Computed values

With HSE06, we obtain for a Vac_La[0] center in hexagonal LaNi3Zn2 intermetallic (space group P6/mmm) (36-atom host supercell) an electronic density of states near the Fermi level (within about 0.4 eV) of 0.335 states/eV per atom. Calculations on hexagonal ScZn2 intermetallic (space group P63/mmc) with r2SCAN+rVV10 yield an electronic density of states near the Fermi level (within about 0.4 eV) of 0.736 states/eV per atom.